Computed values

transition-state theory on r²SCAN+rVV10 predicts that the reaction MoCl5 → MoCl4* + Cl* at a full inhibitor layer of butanethiol (bound by BuSH → C4H9S* + ½ H2; 5.6 per nm²), less one molecule per cell, on Cu(110) (clean surface) (1.08 nm² cell, gas at 10 Pa) (remark: not checked against measurements; from a constrained structure, not a true saddle; the adsorbed precursor is ionized, so this holds only at about one per cell; the inhibitors move aside, over an unknown barrier; the top may be a constrained point on the way into the layer; with estimated vibrations) has a Arrhenius activation energy of the reaction from the adsorbed state (400 °C) of 0.21 eV, a log10 of the prefactor of the reaction from the adsorbed state in s⁻¹ (400 °C) of 12.2 and a log10 of the rate constant of the reaction from the adsorbed state in s⁻¹ (400 °C) of 10.6. transition-state theory on optB88-vdW//r²SCAN+rVV10 gives the reaction [C4H10O3Si]H* + RuO4 → [C4H10O3Si]ORuO2(OH)* at a full inhibitor layer of butyltrihydroxysilane (bound by Si(nBu)(OH)3 → SiC4H11O3* + ½ H2; 5.6 per nm²) on pristine TiN(100) (1.78 nm² cell, gas at 10 Pa) (remark: not checked against measurements; with estimated vibrations) a Arrhenius activation energy of the reaction from the adsorbed state (250 °C) of 1.13 eV, a log10 of the rate constant of the reaction from the adsorbed state in s⁻¹ (250 °C) of -0.1, a log10 of the reverse rate constant in s⁻¹ (250 °C) of -5.7 and a log10 of the reaction probability per collision (250 °C) of -10.5.